Formula	Space group	System	Theory	Remark	Result	measured
Ti4CN3	C2/m	-	LDA	-	electronic density of states near the Fermi level (within about 0.2 eV) 0.347 states/eV per atom	-
ordered Mg0.2Hg0.8S	I-4m2	-	MACE-MPA-0 (machine-learned potential)	-	atomic volume 26.3 Å³/atom	-
ordered Hf0.5Ti0.5O2	Pmc21	(110) slab, slab thickness = 7.1 Å	LDA	-	E_vac − E_VBM 7.87 eV	-
CdSbS2Br	C2/m	neutral missing Br atom (VBr), pure-element reservoirs, 30-atom supercell	SevenNet-0 (machine-learned potential)	-	defect formation energy 1.19 eV	-
rutile rhodium dioxide	-	(100) slab, slab thickness = 6.7 Å	PBE	-	electronic density of states near the Fermi level (within about 0.2 eV) 0.941 states/eV per atom	-
In2Te5	Cmc21	sheet, 2 layers	LDA	-	energy of cleavage 0.29 J m-2	-
rock-salt YSe	Fm-3m	neutral Se interstitial, 32-atom cell	r2SCAN	-	largest displacement magnitude among host-lattice atoms 0.452 Å	-
SiSSe	P3m1	sheet, 5 layers	PBE+D3(BJ)	-	energy of cleavage 0.40 J m-2	-
ordered Sn0.5Si0.5O2	P-421m	(100) slab, slab thickness = 6.8 Å	r2SCAN	-	E_vac − E_VBM 8.02 eV	-
bixbyite scandia	-	neutral Sc interstitial (Sc_i), 40-site supercell	r2SCAN	-	maximum atom-resolved spin moment 0.173 μ_B	-
PdPtF6	R-3	-	PBE	-	unit cell dimension a 5.265 Å; c 14.41 Å; ρ 5.985 g/cc; average nearest-neighbour interatomic distance 2.011 Å; smallest interatomic separation 1.993 Å	a = 5.04, c = 14.18 Å (LiSbF6 type)
calcium magnesium silicide (CaMgSi)	Pnma	neutral missing Si atom (VSi), pure-element reservoirs, 24-atom supercell	r2SCAN	doubtful: it includes the strain energy of another functional's geometry	defect formation energy 2.56 eV	-